Compound & Case & Theory & Remark & Result \\
\hline
interstitial H at the metastable form of the coincidence interface of Al-terminated θ-CuAl2(001) with N-terminated WC-type TaN(0001) & one solute atom per 1.08 nm², matched at 3:15 surface cells, rotated by 15°, TaN strained by 0.1% and -3.7% & r2SCAN & this method missed its lab check; an idealized interface, with no sites tried inside the TaN; the clean interface may be only metastable; a lower structure may exist; the fracture surfaces are metastable; the conductor would break within itself first & Rice-Wang change in the work of separation per solute atom (negative if embrittling) (solute on the TaN fracture surface) -1.13 eV; change in the work of separation per area (solute on the TaN fracture surface) -0.17 J/m² \\
Cl at the coincidence interface of Cu(001) with TiN(001) & one solute atom per 0.83 nm², matched at 13:9 surface cells, rotated by 33.7°, TiN strained by 1.5% and 1.5% & PBEsol & the same calculation in r2SCAN missed its lab check; an idealized interface, with no sites tried inside the TiN; a lower, rearranged form on a fracture surface isn't counted; a lower, rearranged form isn't counted & Rice-Wang change in the work of separation per solute atom (negative if embrittling) (solute on the Cu fracture surface) -2.12 eV \\
Cl at the Cu(111)/C-terminated 3C-SiC($\bar{1}$$\bar{1}$$\bar{1}$) coincidence interface & area per solute 0.72 nm², supercell with 13:9 surface cells, rotation angle 13.9°, in-plane strains in SiC of -1.4% and -1.4% & r2SCAN & this method missed its lab check; an idealized interface, with no sites tried inside the SiC & Rice-Wang change in the work of separation per solute atom (negative if embrittling) (solute on the Cu fracture surface) -3.04 eV; change in the work of separation per area (solute on the Cu fracture surface) -0.68 J/m² \\
substitutional Mo at the Al site of the Σ5 (310)[001] symmetric tilt grain boundary in CsCl-type RhAl & solute concentration at the boundary of 1 atom/0.84 nm² & r2SCAN & not checked against measurements & Rice-Wang change in the work of separation per solute atom (negative if embrittling) (solute at its most stable site on either fracture surface) 0.42 eV; change in the work of separation per area (solute at its most stable site on either fracture surface) 0.08 J/m²; free-surface segregation energy from a substitutional site in bulk RhAl (negative if bound) (solute at its most stable site on either fracture surface) -0.87 eV \\
S substituting for Mo at the coincidence interface of tetragonal MoSi2(110) with β-Si3N4(0001) & one solute atom per 0.53 nm², matched at 3:1 surface cells, rotated by 29.9°, Si3N4 strained by 3.1% and 2.8% & r2SCAN & this method missed its lab check; an idealized interface, with no sites tried inside the Si3N4; the fracture surfaces are metastable & Rice-Wang change in the work of separation per solute atom (negative if embrittling) (solute on the MoSi2 fracture surface) -1.36 eV; change in the work of separation per area (solute on the MoSi2 fracture surface) -0.41 J/m² \\
Zn on the Sc sublattice at the Σ5 (210)[001] symmetric tilt GB of Cu3Au-type Al$_3$Sc & solute concentration at the boundary of 1 atom/1.12 nm² & RPBE & not checked against measurements & Rice-Wang change in the work of separation per solute atom (negative if embrittling) (solute left where the cleavage finds it) -0.10 eV \\
cobalt substituted for silicon at the (011) twin boundary in C54-structured TiSi$_2$ & 1 solute atom per 1.13 nm², axes chosen with a < b < c & RPBE & not checked against measurements & Rice-Wang change in the work of separation per solute atom (negative if embrittling) (solute at its most stable site on either fracture surface) -1.04 eV \\
interstitial N at the coincidence interface of tetragonal WSi2(110) with N-terminated TiN(111) & area per solute 0.71 nm², supercell with 4:9 surface cells, rotation angle 0.2°, in-plane strains in TiN of 1.2% and 0.4% & r2SCAN & this method missed its lab check; an idealized interface, with no sites tried inside the TiN; the fracture surfaces are metastable & Rice-Wang change in the work of separation per solute atom (negative if embrittling) (solute on the WSi2 fracture surface) -0.47 eV; change in the work of separation per area (solute on the WSi2 fracture surface) -0.11 J/m² \\
interstitial H at the metastable form of the coincidence interface of Al3Sc(111) with N-terminated wurtzite AlN(000-1) & area per solute 1.16 nm², supercell with 4:13 surface cells, rotation angle 13.9°, in-plane strains in AlN of 3.2% and 3.2% & r2SCAN & this method missed its lab check; an idealized interface, with no sites tried inside the AlN; the clean interface may be only metastable; the conductor would break within itself first; the fracture surfaces are metastable; includes a transfer of charge that parted faces wouldn't have & Rice-Wang change in the work of separation per solute atom (negative if embrittling) (solute on the AlN fracture surface) -1.87 eV; change in the work of separation per area (solute on the AlN fracture surface) -0.26 J/m² \\
substitutional Cu at the Al site of the Σ5 (310)[001] symmetric tilt grain boundary in CsCl-type RuAl & solute concentration at the boundary of 1 atom/0.84 nm² & PBEsol & not checked against measurements & Rice-Wang change in the work of separation per solute atom (negative if embrittling) (solute at its most stable site on either fracture surface) 0.28 eV \\
S segregated at the Σ5 (210)[001] symmetric tilt grain boundary in fcc Ag & solute concentration at the boundary of 1 atom/0.75 nm² & r2SCAN & only its sign was checked against measurements & Rice-Wang change in the work of separation per solute atom (negative if embrittling) (solute at its most stable site on either fracture surface) -0.83 eV; change in the work of separation per area (solute at its most stable site on either fracture surface) -0.18 J/m² \\
Ag at the Σ5 (210)[001] symmetric tilt grain boundary in bcc Mo & one solute atom per 0.89 nm² & RPBE & only its sign in r2SCAN was checked against measurements & Rice-Wang change in the work of separation per solute atom (negative if embrittling) (solute at its most stable site on either fracture surface) -1.60 eV \\
Co segregant at the N-terminated Ru(0001)/TiN(111) coincidence interface & area per solute 1.01 nm², supercell with 16:13 surface cells, rotation angle 13.9°, in-plane strains in TiN of 0.3% and 0.3% & r2SCAN & this method missed its lab check; an idealized interface, with no sites tried inside the TiN & Rice-Wang change in the work of separation per solute atom (negative if embrittling) (solute on the TiN fracture surface) -0.59 eV; change in the work of separation per area (solute on the TiN fracture surface) -0.09 J/m² \\
Ti solute at the (11$\bar{2}$1)[1$\bar{1}$00] symmetrical tilt grain boundary in hcp Ru & solute concentration at the boundary of 1 atom/0.84 nm² & PBEsol & only its sign in r2SCAN was checked against measurements & Rice-Wang change in the work of separation per solute atom (negative if embrittling) (solute left where the cleavage finds it) -0.18 eV \\
C at the coincidence interface of Rh(111) with Ti-terminated TiN(111) & one solute atom per 1.00 nm², matched at 16:13 surface cells, rotated by 13.9°, TiN strained by -0.4% and -0.4% & PBEsol & the same calculation in r2SCAN missed its lab check; an idealized interface, with no sites tried inside the TiN; the conductor would break within itself first & Rice-Wang change in the work of separation per solute atom (negative if embrittling) (solute on the TiN fracture surface) -0.02 eV \\
Cl solute atom at the [1$\bar{1}$0]-axis Σ11 symmetric tilt CSL boundary on the (113) plane of fcc Cu & solute concentration at the boundary of 1 atom/0.85 nm² & RPBE & only its sign in r2SCAN was checked against measurements & Rice-Wang change in the work of separation per solute atom (negative if embrittling) (solute left where the cleavage finds it) -3.12 eV \\
Ru segregant at the coincidence interface between Cu(111) and β-Si$_3$N$_4$(0001) & area per solute 0.50 nm², supercell with 9:1 surface cells, rotation angle 0°, in-plane strains in Si$_3$N$_4$ of -0.3% and -0.3% & RPBE & the same calculation in r2SCAN missed its lab check; an idealized interface, with no sites tried inside the Si3N4; the conductor would break within itself first; the fracture surfaces are metastable; includes a transfer of charge that parted faces wouldn't have & Rice-Wang change in the work of separation per solute atom (negative if embrittling) (solute on the Si3N4 fracture surface) 1.18 eV \\
Cl occupying Sc sites at the coincidence-lattice interface of Al$_3$Sc(111) against Ti-terminated TiN(111) & area per solute 0.87 nm², supercell with 1:4 surface cells, rotation angle 0°, in-plane strains in TiN of -3.4% and -3.4% & PBEsol & the same calculation in r2SCAN missed its lab check; an idealized interface, with no sites tried inside the TiN; the conductor would break within itself first & Rice-Wang change in the work of separation per solute atom (negative if embrittling) (solute on the Al3Sc fracture surface) -0.74 eV \\
interstitial F at the metastable form of the coincidence interface of IrAl(110) with O-terminated α-quartz SiO2(0001) & area per solute 1.27 nm², supercell with 10:6 surface cells, rotation angle 0°, in-plane strains in SiO$_2$ of 1.4% and -0.6% & PBEsol & the same calculation in r2SCAN missed its lab check; an idealized interface, with no sites tried inside the SiO2; the partner has distorted; the clean interface may be only metastable; the conductor would break within itself first; the fracture surfaces are metastable; the bare oxygen-rich face may have a lower form & Rice-Wang change in the work of separation per solute atom (negative if embrittling) (solute on the IrAl fracture surface) -1.62 eV \\
H segregant at the coincidence interface between Mo(110) and β-Si$_3$N$_4$(0001) & area per solute 1.05 nm², supercell with 15:2 surface cells, rotation angle 19.5°, in-plane strains in Si$_3$N$_4$ of 3.6% and 1.5% & RPBE & the same calculation in r2SCAN missed its lab check; an idealized interface, with no sites tried inside the Si3N4; the fracture surfaces are metastable; includes a transfer of charge that parted faces wouldn't have & Rice-Wang change in the work of separation per solute atom (negative if embrittling) (solute on the Si3N4 fracture surface) -1.19 eV \\
S substituting for Sc at the coincidence interface of Al3Sc(111) with Ru(0001) & one solute atom per 0.87 nm², matched at 3:13 surface cells, rotated by 16.1°, Ru strained by 2.7% and 2.7% & r2SCAN & this method missed its lab check; an idealized interface, with no sites tried inside the Ru; the conductor would break within itself first & Rice-Wang change in the work of separation per solute atom (negative if embrittling) (solute on the Ru fracture surface) -1.72 eV; change in the work of separation per area (solute on the Ru fracture surface) -0.32 J/m² \\
Bi-doped Cu(111)/bilayer graphene coincidence interface & 1 solute per 0.66 nm², 12:13 surface-cell coincidence, twist 16.1°, graphene strain -1.5% and -1.5% & rev-vdW-DF2 & the same calculation in r2SCAN missed its lab check; an idealized interface, with no sites tried inside the graphene & Rice-Wang change in the work of separation per solute atom (negative if embrittling) (solute on the graphene fracture surface) 2.88 eV \\
Cl substituting for Si at the coincidence interface of Si-terminated NiSi2(111) with Ti-terminated TiN(111) & area per solute 0.88 nm², supercell with 7:12 surface cells, rotation angle 10.9°, in-plane strains in TiN of -2.8% and -2.8% & PBEsol & the same calculation in r2SCAN missed its lab check; an idealized interface, with no sites tried inside the TiN; the conductor would break within itself first & Rice-Wang change in the work of separation per solute atom (negative if embrittling) (solute on the TiN fracture surface) -3.77 eV \\
Rh(111)/Ru(0001) (coherent interface, interfacial solute: B) & interfacial solute density of one atom per 0.75 nm², 1:1 surface cells in coincidence at 0°, ruthenium layer strained by -0.6% and -0.6% & PBEsol & the same calculation in r2SCAN missed its lab check; an idealized interface, with no sites tried inside the Ru; the conductor would break within itself first & Rice-Wang change in the work of separation per solute atom (negative if embrittling) (solute on the Ru fracture surface) 0.17 eV \\